DFT results

- atomic H adsorbed on Ru(0001) precovered with 1.3 hfac per nm², 1.59 nm² cell, hfac: hexafluoroacetylacetonate: rev-vdW-DF2 shortest bond from adsorbate H to surface Ru 1.90 Å